{"compound": "Tl2NbO3F", "space_group": "I4mm, No. 107", "system": "-1.5% [100] uniaxial strain", "method": "r²SCAN", "E_strain [meV/atom]": 1.884, "uniaxial tensile stress (negative in compression) [GPa]": -2.232}
{"compound": "MgZn5S6", "space_group": "C222", "method": "PBEsol", "lowest q = 0 optical phonon frequency ν_opt (minus sign if imaginary) [cm^-1]": 76.79, "⟨ε∞⟩": 5.694, "static refractive index n(0) averaged over directions": 2.386}
{"compound": "zinc indium tin oxide (ZnIn2SnO6)", "space_group": "R3, No. 146", "method": "HSE06", "calculated Eg [eV]": 3.00}
{"compound": "intermetallic Sc2PdGa2", "space_group": "Amm2, No. 38", "method": "MACE-MPA-0 (machine-learned potential)", "polycrystalline shear modulus in the Voigt-Reuss-Hill approximation [GPa]": 40.06, "E_Hill [GPa]": 103.4, "Voigt-Reuss-Hill Poisson ratio ν_VRH": 0.291, "longitudinal acoustic velocity (polycrystalline average) [km/s]": 4.701, "polycrystalline shear wave velocity [km/s]": 2.552, "θD from elastic constants [K]": 322.7}
{"compound": "titanium niobium gallium carbide (TiNb5Ga2C2)", "space_group": "Amm2, No. 38", "system": "in the Zr5TiGa2C2 lattice", "method": "r²SCAN", "θD from elastic constants [K]": 387.3}
{"compound": "HMnOI", "space_group": "Pmc21, No. 26", "system": "-3% equibiaxial strain in (010), other strain components zero", "method": "r²SCAN", "remark": "doubtful", "E_strain [meV/atom]": 10.41}
{"compound": "Ca2GeS4", "space_group": "P21/m, No. 11", "method": "SCAN+rVV10", "calculated Eg^dir [eV]": 2.622}
{"compound": "intermetallic IrCu7", "space_group": "P-6m2, No. 187", "method": "SevenNet-0 (machine-learned potential)", "K0 [GPa]": 126}
{"compound": "tin selenide (SnSe2)", "space_group": "R-3m, No. 166", "method": "HSE06+D3", "K0 [GPa]": 25}
{"compound": "C9H7N3OS", "space_group": "P-1, No. 2", "method": "LDA", "remark": "doubtful", "electron band mass [m_0]": 4.76}
{"compound": "Ruddlesden-Popper Sr2TiO4", "space_group": "I4/mmm, No. 139", "system": "+1% biaxial strain parallel to (001)", "method": "vdW-DF-cx", "remark": "doubtful: the differences between the cells may be largely numerical noise or rounding", "electron band mass [m_0]": 0.61}
{"compound": "epsilon-Bi2O3", "space_group": "Pccn, No. 56", "method": "HSE06", "calculated Eg^dir [eV]": 3.284, "measured": "Bi2O3 (β, tetragonal, P-421c): band gap = 2.58 eV"}
{"compound": "hafnium tungsten oxide (HfW2O8)", "space_group": "P-3m1, No. 164", "method": "r2SCAN+D3(BJ)", "remark": "doubtful", "hole effective mass (harmonic mean over directions) [m_0]": 3.273}
{"compound": "cesium strontium bismuth oxide (CsSr2BiO5)", "space_group": "Immm, No. 71", "method": "LMBJ", "remark": "doubtful", "hole effective mass (harmonic mean over directions) [m_0]": 4.015}
{"compound": "Fe3N", "space_group": "P6322", "system": "spins up-up-down-down", "method": "r²SCAN", "remark": "doubtful", "energy referenced to the calculation started from parallel spins [meV per Fe atom]": 92.29}
{"compound": "ordered In0.5Al0.5As", "space_group": "P3m1, No. 156", "system": "-3% biaxial strain parallel to (11-20)", "method": "DD-RSH-CAM", "calculated Eg [eV]": 1.42}